DFT results

Task: estimate the r2SCAN result for CrMo2SiN2 (P4mm, no. 99).
Answer: E_f -0.22 eV per atom

Q: What does PBEsol give for Y2Ni3InGe4 (P-4m2)?
A: The minimum optical phonon frequency ω_min at the Γ point (imaginary modes negative) is 57.70 cm^-1.

Q: What does optB88-vdW give for GaAl3P2Sb2 (Amm2, no. 38) (remark: doubtful)?
A: The electron effective mass is 0.13 m₀.

Q: What does TM give for Cu4Al2InBS8 (C2, no. 5) ((001)-plane biaxial strain: -0.5%)?
A: The electron effective mass is 0.24 m₀.

Q: What does HSE06 give for sodium yttrium bismuth oxide (Na2YBiO4) (P2/m, no. 10)?
A: The theoretical band-gap energy is 3.22 eV.

Task: estimate the GFN1-xTB (tight binding) result for indium gallium aluminum nitride (In5GaAlN7) (R3m, no. 160) (uniaxial [0001] strain of -0.5%).
Answer: V/N 13.2 Å³/atom

Task: estimate the PBEsol result for the Pd-Ni-In compound Pd9NiIn2 (P4/mmm, no. 123).
Answer: net magnetization 0.04 μB/atom

Task: estimate the revTPSS result for lithium tantalum bismuth oxide (Li2TaBiO6) (R3, no. 146) (remark: doubtful: it includes the strain energy of another functional's geometry).
Answer: E_f -1.93 eV per atom

Task: estimate the rev-vdW-DF2 result for the Ti-Nb-Al compound Ti3NbAl12 (Im-3m, no. 229).
Answer: E_f -0.35 eV per atom

Q: What does PBEsol give for the Zr-Ti-Mg compound Zr4TiMg5 (P4/mmm, no. 123)?
A: The R(589 nm) is 68.40 %, the refractive index at 589 nm is 2.695, the 589 nm extinction coefficient is 4.523, the refractive index at 193 nm is 1.817 and the 193 nm extinction coefficient is 1.987.

Task: estimate the HSE06 result for B4NP2As (P3m1).
Answer: theoretical band-gap energy 0.93 eV

Q: What does PBEsol give for RbKCu4Cl4I2 (Pm, no. 6) ((100)-plane biaxial strain: +1.5%) (remark: doubtful)?
A: The m_h* (harmonic average over directions) is 5.890 m₀.